DFT results

[GGA-PBEsol] GaSc4N5 (No. 87) (remark: doubtful): average electron effective mass = 0.34 m_e
[GGA-PBEsol] Ba3B2Sn3O12 (No. 189): average electron effective mass = 0.44 m_e